First-principles data

## Ti₃Se₅ (C2/c, No. 15)
GFN1-xTB (tight binding) results
average DOS within approximately ±0.4 eV of the Fermi level: 2.379 states/eV per atom

## SrZnSi₂O₆ (R-3, No. 148)
LDA results
remark: doubtful
directionally averaged hole effective mass (harmonic mean): 1.938 mₑ

## WRu₂Pt (Amm2, No. 38)
PET-MAD-S 1.6 (machine-learned potential) results
Voigt–Reuss–Hill shear modulus: 160.4 GPa
Young's modulus E in the Hill approximation: 404.4 GPa
Poisson's ratio (Hill): 0.260
longitudinal acoustic velocity (polycrystalline average): 5.452 km/s
speed of sound (shear waves, polycrystal): 3.104 km/s
Debye temperature (elastic): 421.4 K

## AlBN₂ (P-6m2, No. 187)
QSGW results
theoretical lowest direct bandgap: 5.373 eV

## Y3AsS (P21/m)
PET-MAD-S 1.6 (machine-learned potential) results
E_form: -1.6 eV atom⁻¹

## PdNiSn₂ (P4mm, No. 99), +4.5% biaxial strain in the (001) plane, other dimensions held
r2SCAN results
theoretical energy band gap: 0.0 eV

## NaMoIn₂F₆ (Fm-3m, No. 225)
r2SCAN results
net magnetic moment μ: 0.3 μB/atom

## NiCu (P3m1, No. 156), at 8 GPa
WC results
net magnetic moment μ: 0.2 μB/atom

## V₂Cu₅Pd (P-4m2, No. 115)
PBEsol results
average DOS within approximately ±0.2 eV of the Fermi level: 1.061 states/eV per atom

## W₃GaC₂ (P6₃/mmc, No. 194)
CHGNet 0.3.0 (machine-learned potential) results
V/N: 13 Å³ per atom

## GdNiGe (P6₃/mmc, No. 194)
PBEsol results
net magnetic moment μ: 2.4 μB/atom

## Ru₂PtAl₃ (P4/mmm, No. 123), at 5 GPa
HSE12 results
theoretical energy band gap: 0.0 eV

## Pt₄Cd₃Al (I4/mmm, No. 139)
vdW-DF-cx results
average DOS within approximately ±0.2 eV of the Fermi level: 0.223 states/eV per atom

## Cu₂GaVS₄ (I-4, No. 82)
revTPSS results
net magnetic moment μ: 0.2 μB/atom

## Na2AgCl (Cmcm)
r2SCAN results
E_form: -1.0 eV atom⁻¹

## Ti₂Co₃Ga (R-3m, No. 166)
MACE-MPA-0 (machine-learned potential) results
B0: 180 GPa

## Pd₂Sn (Cmc2₁, No. 36)
HSE06 results
E_form: -0.7 eV atom⁻¹

## Zr₂Co₃Ni (R-3m, No. 166)
r2SCAN results
a-axis lattice constant: 4.863 Å
c-axis lattice parameter: 11.80 Å
calculated density: 8.613 g/cc
average nearest-neighbor distance ⟨dNN⟩: 2.556 Å
shortest Zr–X distance (X in the first shell): 2.834 Å
maximum first-shell bond length around zirconium: 2.978 Å

## Al₂Co (I4₁/amd, No. 141)
PBEsol results
V/N: 14 Å³ per atom

## HfZrPtCo (F-43m)
PBEsol results
E_form: -0.6 eV atom⁻¹

## Y₂MnS₄ (Cmc2₁, No. 36), no spin
HSE06 results
theoretical energy band gap: 0.0 eV

## CuAlSiO₄ (I-4, No. 82)
HSE06 results
theoretical energy band gap: 2.9 eV

## HfZrSe2Te2 (P-3m1), +0.5% biaxial strain in the (0001) plane
SCAN results
average DOS within approximately ±0.4 eV of the Fermi level: 0.171 states/eV per atom

## Hf₄CO (Cmmm, No. 65)
PBEsol results
average DOS within approximately ±0.4 eV of the Fermi level: 0.455 states/eV per atom
relative energy vs. I41md ordering: 4.169 meV per atom

## Sc₂SbS (R-3m, No. 166)
HSE06 results
elastic modulus C13: 63.13 GPa
elastic modulus C33: 149.1 GPa
elastic modulus C44: 71.39 GPa
Poisson's ratio (Hill): 0.237
longitudinal acoustic velocity (polycrystalline average): 5.744 km/s
speed of sound (shear waves, polycrystal): 3.373 km/s

## C13H9NSe (P212121)
HSE06+D3(BJ) results
theoretical energy band gap: 3.3 eV

## MoAl₂ (I4/mmm, No. 139)
HISS results
remark: doubtful: the cell is unstable against strain in DFT
elastic modulus C11: 97.52 GPa
elastic modulus C12: 278.8 GPa
elastic modulus C13: 98.71 GPa
elastic modulus C33: 245.1 GPa
elastic modulus C44: 97.82 GPa

## C14H12CoN2O10 (P-1), at 4 GPa
PBEsol+SOC results
largest single-site spin moment (m_max): 0.839 μ_B
largest absolute orbital contribution to an atom's magnetic moment: 0.059 μ_B

## Mn₁₄FeSn (Amm2, No. 38)
PBEsol results
remark: doubtful
V/N: 11 Å³ per atom

## Sn₃Cd₄SeTe₆ (C2/m, No. 12)
PBEsol results
E_form: -0.3 eV atom⁻¹

## LiLuCl₄ (I4₁/a, No. 88)
HSE06+BSE results
remark: doubtful
Eb^exc of the direct-exciton ground state: 1.160 eV
lowest dipole-allowed exciton energy: 5.114 eV
optical absorption threshold at 10 per micron: 5.062 eV
reflectance at 589 nm: 9.752 %
refractive index at 589 nm: 1.908

## Pb₄GeSe₄Te (R3m, No. 160)
PBEsol results
E_form: -0.4 eV atom⁻¹